zinc-blende GaAs, Mo in an interstitial position, most stable configuration of each charge state by HSE -> trace of the relaxation volume tensor for q = +2, EF at the VBM 12.5 Å^3, relaxation volume in charge state +2 with the Fermi level at the conduction band minimum 50.0 Å^3, slope of defect formation energy vs. (001) biaxial tensile strain, charge state +2, Fermi level at VBM -65 meV/%, minimum ∂E_form/∂ε over orientations, uniaxial tension along [110] with lateral relaxation, charge state +2, Fermi level at Ev -36 meV/%, max ∂E_form/∂ε for [110] uniaxial stress, tension positive, maximum taken over orientations, charge state q = +2, εF = VBM -27 meV/%
zircon-type ZrSiO4, Ni in an interstitial position, in the lowest-lying minimum on its diffusion path by r²SCAN (remark: not checked against measurements) -> trace of the relaxation volume tensor for q = +2, EF at the VBM 7.6 Å^3, relaxation volume in charge state +2 with the Fermi level at the conduction band minimum 16.4 Å^3
tetragonal HfSiO4 (space group I4_1/amd, #141), Hf monovacancy complexed with Ti substituting for Hf, most stable configuration of each charge state by DD-r²SCAN (remark: not checked against measurements) -> trace of the relaxation volume tensor for q = -2, EF at the VBM -0.2 Å^3, relaxation volume in charge state -2 with the Fermi level at the conduction band minimum -7.9 Å^3, slope of defect formation energy vs. (001) biaxial tensile strain, charge state -2, Fermi level at VBM 49 meV/%, minimum ∂E_form/∂ε over orientations, uniaxial tension along [100] with lateral relaxation, charge state -2, Fermi level at Ev -45 meV/%, max ∂E_form/∂ε for [100] uniaxial stress, tension positive, maximum taken over orientations, charge state q = -2, εF = VBM 92 meV/%
GaSb-I, Cu substituting for Ga, most stable configuration of each charge state by r²SCAN (remark: not checked against measurements) -> trace of the relaxation volume tensor for q = -1, EF at the VBM -9.3 Å^3, relaxation volume in charge state -1 with the Fermi level at the conduction band minimum -31.9 Å^3, slope of defect formation energy vs. (001) biaxial tensile strain, charge state -1, Fermi level at VBM 36 meV/%, minimum ∂E_form/∂ε over orientations, uniaxial tension along [110] with lateral relaxation, charge state -1, Fermi level at Ev -5 meV/%, max ∂E_form/∂ε for [110] uniaxial stress, tension positive, maximum taken over orientations, charge state q = -1, εF = VBM 39 meV/%
4H-SiC, vanadium substituting for Si complexed with B substituting for Si, most stable configuration of each charge state by DD-r²SCAN (remark: the pair may not be bound; not checked against measurements) -> trace of the relaxation volume tensor for q = -2, EF at the VBM 0.4 Å^3, relaxation volume in charge state -2 with the Fermi level at the conduction band minimum -0.6 Å^3, slope of defect formation energy vs. (001) biaxial tensile strain, charge state -2, Fermi level at VBM 22 meV/%, minimum ∂E_form/∂ε over orientations, uniaxial tension along [100] with lateral relaxation, charge state -2, Fermi level at Ev 8 meV/%, max ∂E_form/∂ε for [100] uniaxial stress, tension positive, maximum taken over orientations, charge state q = -2, εF = VBM 10 meV/%
cubic MgO (space group Fm-3m, #225), N substituting for O complexed with Al substituting for Mg, most stable configuration of each charge state by r²SCAN (remark: not checked against measurements) -> trace of the relaxation volume tensor for q = +1, EF at the VBM -0.5 Å^3, relaxation volume in charge state +1 with the Fermi level at the conduction band minimum 9.3 Å^3
cubic Y2O3 (space group Ia-3, #206), Al substituting for Y complexed with Al substituting for Y, most stable configuration of each charge state by DD-r²SCAN (remark: not checked against measurements) -> trace of the relaxation volume tensor for q = -1, EF at the VBM -20.2 Å^3, relaxation volume in charge state -1 with the Fermi level at the conduction band minimum -24.9 Å^3
zincite (ZnO), Zn monovacancy complexed with Be substituting for Zn, in the lowest-lying minimum on its diffusion path by GGA-PBEsol (remark: a rival form or path lies close; not checked against measurements) -> trace of the relaxation volume tensor for q = -2, EF at the VBM -12.0 Å^3, relaxation volume in charge state -2 with the Fermi level at the conduction band minimum -15.2 Å^3
rhombohedral LaAlO3 (space group R-3c), interstitial Pd, in the lowest form on its migration path by HSE (remark: rough, as the host's stress is far from linear; depends on the cell's size; not checked against measurements) -> trace of the relaxation volume tensor for q = +2, EF at the VBM 21.4 Å^3, relaxation volume in charge state +2 with the Fermi level at the conduction band minimum 18.5 Å^3
Ni (space group Fm-3m), In on Ni's site next to a vacancy of Ni, in the lowest form on its migration path by RPBE (remark: this method missed its lab check) -> relaxation volume ΔV_rel 5.1 Å^3
β-Ga2O3 (space group C2/m), Cl on O's site next to Mg on Ga's site, in its lowest form at each charge by DD-r²SCAN (remark: not checked against measurements) -> defect relaxation volume for q = 0 11.8 Å^3, slope of the defect formation energy versus biaxial strain in the (001) plane (tensile positive) for charge state 0 -157 meV/%, dE_f/dε (uniaxial stress ∥ [100], tensile ε > 0, q = 0) -29 meV/%
orthorhombic HfO2 (space group Pca2_1, #29), Y substituting for Hf complexed with Y substituting for Hf, most stable configuration of each charge state by HSE (remark: the pair may not be bound; not checked against measurements) -> trace of the relaxation volume tensor for q = -2, EF at the VBM 15.0 Å^3, relaxation volume in charge state -2 with the Fermi level at the conduction band minimum 12.2 Å^3, slope of defect formation energy vs. (001) biaxial tensile strain, charge state -2, Fermi level at VBM -271 meV/%, linear coefficient of E_f(ε) for uniaxial stress in the [100] direction, ε > 0 in tension, charge state -2, εF at the VBM -34 meV/%
wurtzite GaN (space group P63mc), B on Ga's site next to interstitial Be, in its lowest form at each charge by DD-r²SCAN (remark: not checked against measurements) -> trace of the relaxation volume tensor for q = +2, EF at the VBM -1.8 Å^3, relaxation volume in charge state +2 with the Fermi level at the conduction band minimum 10.3 Å^3, slope of defect formation energy vs. (001) biaxial tensile strain, charge state +2, Fermi level at VBM -58 meV/%, minimum ∂E_form/∂ε over orientations, uniaxial tension along [100] with lateral relaxation, charge state +2, Fermi level at Ev -48 meV/%, max ∂E_form/∂ε for [100] uniaxial stress, tension positive, maximum taken over orientations, charge state q = +2, εF = VBM 38 meV/%
cubic BAs (space group F-43m), Ni on B's site, in its lowest form at each charge by DD-r²SCAN (remark: not checked against measurements) -> defect relaxation volume for q = 0 10.4 Å^3, slope of the defect formation energy versus biaxial strain in the (001) plane (tensile positive) for charge state 0 -145 meV/%, dE_f/dε (uniaxial stress ∥ [110], tensile ε > 0, q = 0) -71 meV/%
CaF2 (space group Fm-3m), interstitial Hf, in the lowest form on its migration path by GGA-PBEsol (remark: a rival form or path lies close; not checked against measurements) -> trace of the relaxation volume tensor for q = +2, EF at the VBM 23.2 Å^3, relaxation volume in charge state +2 with the Fermi level at the conduction band minimum 44.9 Å^3
zinc-blende GaP, Mg substituting for Ga complexed with Cd substituting for Ga, most stable configuration of each charge state by DD-r²SCAN (remark: not checked against measurements) -> defect relaxation volume for q = 0 15.9 Å^3, min. slope of formation energy vs. (001) biaxial tensile strain across orientational variants of the defect, charge 0 -137 meV/%, (dE_f/dε_∥)_max over orientations, (001) biaxial strain, tension positive, q = 0 -34 meV/%, lowest slope of formation energy vs. tensile strain among defect orientations, uniaxial stress along [110], charge 0 -95 meV/%, rate of change of the formation energy with uniaxial-stress tensile strain along [110], q = 0, highest value over orientations 62 meV/%
bcc Ta, Ge–vacancy pair, in the lowest-lying minimum on its diffusion path by GGA-PBEsol (remark: this method missed its lab check) -> relaxation volume ΔV_rel -11.3 Å^3
WC-type TaN, Ta monovacancy complexed with Mo substituting for Ta, in the lowest-lying minimum on its diffusion path by r²SCAN (remark: a rival form or path lies close; not checked against measurements) -> relaxation volume ΔV_rel -5.3 Å^3
sapphire (Al2O3), Si substituting for Al complexed with Ca substituting for Al, most stable configuration of each charge state by DD-r²SCAN (remark: not checked against measurements) -> trace of the relaxation volume tensor for q = -2, EF at the VBM 21.7 Å^3, relaxation volume in charge state -2 with the Fermi level at the conduction band minimum 5.6 Å^3, slope of defect formation energy vs. (001) biaxial tensile strain, charge state -2, Fermi level at VBM -898 meV/%, minimum ∂E_form/∂ε over orientations, uniaxial tension along [100] with lateral relaxation, charge state -2, Fermi level at Ev -346 meV/%, max ∂E_form/∂ε for [100] uniaxial stress, tension positive, maximum taken over orientations, charge state q = -2, εF = VBM -297 meV/%
wurtzite AlN, N monovacancy complexed with Sc substituting for Al, most stable configuration of each charge state by HSE (remark: not checked against measurements) -> defect relaxation volume for q = 0 4.6 Å^3, slope of the defect formation energy versus biaxial strain in the (001) plane (tensile positive) for charge state 0 -173 meV/%, lowest slope of formation energy vs. tensile strain among defect orientations, uniaxial stress along [100], charge 0 -98 meV/%, rate of change of the formation energy with uniaxial-stress tensile strain along [100], q = 0, highest value over orientations -43 meV/%
diamond cubic Si, substitutional Se dopant complexed with a substitutional S dopant, most stable configuration of each charge state by DD-r²SCAN -> defect relaxation volume for q = 0 3.3 Å^3, slope of the defect formation energy versus biaxial strain in the (001) plane (tensile positive) for charge state 0 -26 meV/%, lowest slope of formation energy vs. tensile strain among defect orientations, uniaxial stress along [110], charge 0 -33 meV/%, rate of change of the formation energy with uniaxial-stress tensile strain along [110], q = 0, highest value over orientations 8 meV/%
α-quartz SiO2 (space group P3221), C on O's site next to C on Si's site, in its lowest form at each charge by HSE (remark: not checked against measurements) -> trace of the relaxation volume tensor for q = +2, EF at the VBM -36.0 Å^3, relaxation volume in charge state +2 with the Fermi level at the conduction band minimum -2.3 Å^3, slope of defect formation energy vs. (001) biaxial tensile strain, charge state +2, Fermi level at VBM 223 meV/%, minimum ∂E_form/∂ε over orientations, uniaxial tension along [100] with lateral relaxation, charge state +2, Fermi level at Ev 53 meV/%, max ∂E_form/∂ε for [100] uniaxial stress, tension positive, maximum taken over orientations, charge state q = +2, εF = VBM 183 meV/%
zinc-blende AlAs (space group F-43m), Be on Al's site, in its lowest form at each charge by r²SCAN (remark: not checked against measurements) -> trace of the relaxation volume tensor for q = -1, EF at the VBM -10.7 Å^3, relaxation volume in charge state -1 with the Fermi level at the conduction band minimum -7.5 Å^3, slope of defect formation energy vs. (001) biaxial tensile strain, charge state -1, Fermi level at VBM 53 meV/%, linear coefficient of E_f(ε) for uniaxial stress in the [110] direction, ε > 0 in tension, charge state -1, εF at the VBM 26 meV/%
cubic BN, H in an interstitial position complexed with S substituting for N, most stable configuration of each charge state by DD-r²SCAN (remark: not checked against measurements) -> defect relaxation volume for q = 0 12.9 Å^3, slope of the defect formation energy versus biaxial strain in the (001) plane (tensile positive) for charge state 0 -519 meV/%, lowest slope of formation energy vs. tensile strain among defect orientations, uniaxial stress along [110], charge 0 -264 meV/%, rate of change of the formation energy with uniaxial-stress tensile strain along [110], q = 0, highest value over orientations -260 meV/%
cubic Ni3Si (space group Pm-3m, #221), He in an interstitial position, ground-state configuration, He adjacent to 3 Ni and 1 Si by r²SCAN (remark: rough, from a coarse k-mesh) -> relaxation volume ΔV_rel 9.3 Å^3
zinc-blende ZnSe, Al substituting for Zn, most stable configuration of each charge state by HSE (remark: not checked against measurements) -> trace of the relaxation volume tensor for q = +1, EF at the VBM 3.0 Å^3, relaxation volume in charge state +1 with the Fermi level at the conduction band minimum 14.6 Å^3, slope of defect formation energy vs. (001) biaxial tensile strain, charge state +1, Fermi level at VBM -10 meV/%, linear coefficient of E_f(ε) for uniaxial stress in the [110] direction, ε > 0 in tension, charge state +1, εF at the VBM -5 meV/%
tetragonal rutile SnO2, S substituting for O, most stable configuration of each charge state by HSE (remark: not checked against measurements) -> defect relaxation volume for q = 0 13.0 Å^3, slope of the defect formation energy versus biaxial strain in the (001) plane (tensile positive) for charge state 0 -205 meV/%, lowest slope of formation energy vs. tensile strain among defect orientations, uniaxial stress along [100], charge 0 -66 meV/%, rate of change of the formation energy with uniaxial-stress tensile strain along [100], q = 0, highest value over orientations -20 meV/%
rutile GeO2, Br in an interstitial position, in the lowest-lying minimum on its diffusion path by GGA-PBEsol (remark: a rival form or path lies close; not checked against measurements) -> trace of the relaxation volume tensor for q = -1, EF at the VBM 24.6 Å^3, relaxation volume in charge state -1 with the Fermi level at the conduction band minimum 16.4 Å^3